Simulation summary

r²SCAN run on HfAl4GeSb [Amm2] finished: ρ = 5.41 g cm⁻³, E_hull (compound itself excluded from the hull) = 57 meV per atom, cohesive energy E_c = 4.15 eV per atom, DOS at E_F = 0.20 per eV per atom
r²SCAN+rVV10 run on Y2Ni2S5 [No. 63] finished: ρ = 4.40 g cm⁻³, E_hull (compound itself excluded from the hull) = 122 meV per atom, cohesive energy E_c = 5.22 eV per atom
r²SCAN+rVV10 run on Pt2Se [No. 2] finished: ρ = 14.72 g cm⁻³, E_hull (compound itself excluded from the hull) = 21 meV per atom, cohesive energy E_c = 5.23 eV per atom, DOS at E_F = 0.45 per eV per atom
r²SCAN+rVV10 run on MnScAlSe4 [No. 156] finished: ρ = 4.34 g cm⁻³, cohesive energy E_c = 4.43 eV per atom
r²SCAN run on Ni4Pd11ZnSe2 [No. 47] finished: ρ = 10.10 g cm⁻³, E_hull (compound itself excluded from the hull) = 111 meV per atom, cohesive energy E_c = 3.98 eV per atom, DOS at E_F = 0.73 per eV per atom
r²SCAN+rVV10 run on CoGaSb2 [P21] finished: ρ = 7.44 g cm⁻³, E_hull (compound itself excluded from the hull) = 127 meV per atom, cohesive energy E_c = 3.46 eV per atom, DOS at E_F = 0.21 per eV per atom
r²SCAN+rVV10 run on Au2UTe6 [No. 139] finished: ρ = 9.42 g cm⁻³, E_hull (compound itself excluded from the hull) = 135 meV per atom, cohesive energy E_c = 3.45 eV per atom, DOS at E_F = 0.54 per eV per atom
r²SCAN run on Cr6Ru [Cmmm] finished: ρ = 7.51 g cm⁻³, E_hull (compound itself excluded from the hull) = 51 meV per atom, cohesive energy E_c = 3.84 eV per atom, DOS at E_F = 0.36 per eV per atom
r²SCAN run on AlSi4C4N [No. 160] finished: ρ = 3.23 g cm⁻³, E_hull (compound itself excluded from the hull) = 29 meV per atom, cohesive energy E_c = 6.29 eV per atom
r²SCAN+U run on Cu3PdO4 [Pmmm] finished: ρ = 6.67 g cm⁻³
r²SCAN+rVV10 run on CdSn2As2 [No. 4] finished: ρ = 5.67 g cm⁻³, E_hull (compound itself excluded from the hull) = 26 meV per atom, cohesive energy E_c = 3.00 eV per atom, DOS at E_F = 0.00 per eV per atom
r²SCAN+U run on Mg3Pd5Ti3O19 [No. 2] finished: ρ = 5.25 g cm⁻³, E_hull (compound itself excluded from the hull) = 45 meV per atom